{"compound": "BHI2/Mo(321)", "method": "r2SCAN+rVV10//rev-vdW-DF2", "remark": "the same calculation in rev-vdW-DF2 missed its lab check on binding energies; some starts fell apart, so it may be short-lived", "free energy of adsorption with harmonic vibrational contributions at 200 °C and 10 Pa [eV]": -0.28, "free energy of adsorption with harmonic vibrational contributions at 300 °C and 10 Pa [eV]": -0.02, "free energy of adsorption with harmonic vibrational contributions at 400 °C and 10 Pa [eV]": 0.23}
{"compound": "MoI4 adsorbed on Mo/Si-terminated tetragonal MoSi2(110)", "method": "r2SCAN+rVV10//rev-vdW-DF2", "remark": "the same calculation in rev-vdW-DF2 missed its lab check on binding energies", "free energy of adsorption with harmonic vibrational contributions at 200 °C and 10 Pa [eV]": -4.58, "free energy of adsorption with harmonic vibrational contributions at 300 °C and 10 Pa [eV]": -4.28, "free energy of adsorption with harmonic vibrational contributions at 400 °C and 10 Pa [eV]": -3.97}
{"compound": "adsorbed AlH3(N(CH3)3) on Ru(0001)", "method": "r2SCAN+rVV10//rev-vdW-DF2", "remark": "the same calculation in rev-vdW-DF2 missed its lab check on binding energies", "free energy of adsorption with harmonic vibrational contributions at 200 °C and 10 Pa [eV]": -3.41, "free energy of adsorption with harmonic vibrational contributions at 300 °C and 10 Pa [eV]": -3.14, "free energy of adsorption with harmonic vibrational contributions at 400 °C and 10 Pa [eV]": -2.88}